the hafnium zirconium titanium oxide HfZrTiO6 (P3m1, no. 156) was studied in DFT-LDA, where its average electron effective mass equals 1.75 m₀.
HgMn2SeTe2 (P3m1, no. 156) was studied in SevenNet-0 (machine-learned potential) (remark: not the ground state), where its volume equals 31.1 Å3/atom.
Ga4Sb3As (P-43m, no. 215) was studied in PET-OMAD-S (machine-learned potential), where its volume equals 27.0 Å3/atom.
Within DFT-LDA, M'-TaYO4 ((100) plane strained biaxially by +3%, remaining dimensions unchanged) is found to have an average electron effective mass of 1.71 m₀.